Calculated properties

crystal	case	functional	integrated spin density summed over all Mg sites [electrons]	integrated spin density summed over all O sites [electrons]	integrated spin density summed over all S sites [electrons]	integrated spin density summed over all Si sites [electrons]
alpha-quartz silicon dioxide	S at the O position complexed with Mg at the Si position, -1 charge state, S = 1/2, symmetry close to C1	DFT-HSE06	0.00	0.20	0.78	0.02